1. Hg$_{2}$S$_{2}$SnTe [I4/mmm]: HSE electronic density of states near the Fermi level (within about 0.2 eV) 0.183 states/eV per atom
2. AgCu$_{2}$O$_{4}$P [I-42m]: r²SCAN electronic density of states near the Fermi level (within about 0.2 eV) 0.648 states/eV per atom
3. hexagonal B$_{2}$Ti, +3.6% uniaxial strain along [11-20]: r²SCAN electronic density of states near the Fermi level (within about 0.2 eV) 0.129 states/eV per atom, strain energy E$_{s}$ 21.07 meV atom⁻¹, uniaxial stress (+ tensile, − compressive) 21.54 GPa
4. Fe$_{5}$Ni$_{2}$PdPt$_{2}$ [P4/mmm]: r²SCAN electronic density of states near the Fermi level (within about 0.2 eV) 0.614 states/eV per atom, electron spin polarization in an energy window around E$_{F}$ -54.64 %, highest spin magnetic moment among all atomic sites 3.118 μB
5. AgMoNiRh [P4mm]: HSE electronic density of states near the Fermi level (within about 0.2 eV) 0.731 states/eV per atom, ⟨v$_{F}$⟩ 4.267 10⁵ m/s
6. AgIn6Sn [P4/mmm]: r²SCAN electronic density of states near the Fermi level (within about 0.2 eV) 0.398 states/eV per atom
7. InS$_{3}$Y$_{4}$ [I4/mmm]: HSEsol electronic density of states near the Fermi level (within about 0.2 eV) 0.222 states/eV per atom, G$_{Hill}$ 52.32 GPa, VRH-averaged elastic modulus E 130.1 GPa, C$_{11}$ 204.3 GPa, C$_{12}$ 24.91 GPa, C$_{13}$ 22.15 GPa
8. Co$_{2}$Fe$_{3}$Pt [P-3m1]: GGA-PBEsol electronic density of states near the Fermi level (within about 0.2 eV) 1.055 states/eV per atom, electron spin polarization in an energy window around E$_{F}$ -73.55 %, highest spin magnetic moment among all atomic sites 2.725 μB
9. Co$_{3}$Ge$_{4}$Pt [C2/m]: r²SCAN electronic density of states near the Fermi level (within about 0.2 eV) 0.395 states/eV per atom, G$_{Hill}$ 76.73 GPa, VRH-averaged elastic modulus E 198.6 GPa, Poisson's ratio (Hill) 0.294, polycrystalline P-wave velocity 5.144 km/s, transverse wave speed c$_{T}$ in a polycrystalline solid 2.777 km/s
10. CuNi$_{2}$ [P-3m1]: DFT-LDA electronic density of states near the Fermi level (within about 0.2 eV) 1.331 states/eV per atom, ⟨v$_{F}$⟩ 2.494 10⁵ m/s, electron spin polarization in an energy window around E$_{F}$ -64.01 %, highest spin magnetic moment among all atomic sites 0.437 μB, MAE per atom (> 0 for easy axis) -0.066 meV atom⁻¹, K$_{MCA}$ (> 0 for an easy axis) -1.030 MJ/m³
11. In$_{4}$IrLu$_{5}$ [P4/mmm], on the lattice of Sc5IrIn4: GGA-PBEsol electronic density of states near the Fermi level (within about 0.2 eV) 0.685 states/eV per atom
12. TiAl3-type InPd$_{3}$ [I4/mmm], +3% uniaxial strain along [100], other dimensions held: GGA-PBEsol electronic density of states near the Fermi level (within about 0.2 eV) 0.434 states/eV per atom, ⟨v$_{F}$⟩ 6.000 10⁵ m/s, strain energy E$_{s}$ 8.844 meV atom⁻¹, uniaxial stress (+ tensile, − compressive) 6.167 GPa
13. Sc4BiTe3 [Pmmm], on the lattice of Sc4BiSe3: vdW-DF3-opt1 electronic density of states near the Fermi level (within about 0.2 eV) 0.546 states/eV per atom
14. BV [Pnma]: TM electronic density of states near the Fermi level (within about 0.2 eV) 0.258 states/eV per atom
15. BiS$_{2}$Y$_{2}$ [I4/mmm]: rMS-RPBEl electronic density of states near the Fermi level (within about 0.2 eV) 0.463 states/eV per atom
16. CSiZr$_{2}$ [P6$_{3}$/mmc]: GGA-PBEsol electronic density of states near the Fermi level (within about 0.2 eV) 0.345 states/eV per atom
17. Al$_{2}$C$_{3}$Zr$_{2}$ [C2/m]: DFT-LDA electronic density of states near the Fermi level (within about 0.2 eV) 0.331 states/eV per atom
18. MnFe [C2/m]: GGA-PBEsol electronic density of states near the Fermi level (within about 0.2 eV) 1.164 states/eV per atom, ⟨v$_{F}$⟩ 3.218 10⁵ m/s
19. 2H-TaS2 [P63/mmc]: mBEEF electronic density of states near the Fermi level (within about 0.2 eV) 0.777 states/eV per atom
20. Co$_{2}$GaHf$_{2}$InIr$_{2}$ [P-4m2]: OFR2 electronic density of states near the Fermi level (within about 0.2 eV) 0.617 states/eV per atom
21. CMgZr$_{3}$ [Pm-3m]: GGA-PBEsol electronic density of states near the Fermi level (within about 0.2 eV) 0.565 states/eV per atom, G$_{Hill}$ 86.66 GPa, VRH-averaged elastic modulus E 211.7 GPa, C$_{11}$ 270.3 GPa, C$_{12}$ 55.03 GPa, C$_{44}$ 74.93 GPa
22. Mg3Sc4Al [P4/mmm]: HSE electronic density of states near the Fermi level (within about 0.2 eV) 0.608 states/eV per atom, G$_{Hill}$ 39.59 GPa, VRH-averaged elastic modulus E 96.83 GPa, C$_{11}$ 85.24 GPa, C$_{12}$ 42.18 GPa, C$_{13}$ 48.42 GPa
23. HfNbSnTi [P4mm]: N12 electronic density of states near the Fermi level (within about 0.2 eV) 0.730 states/eV per atom, ⟨v$_{F}$⟩ 3.604 10⁵ m/s
24. Cu$_{4}$HfZn [F-43m]: vdW-DF-C09 electronic density of states near the Fermi level (within about 0.2 eV) 0.195 states/eV per atom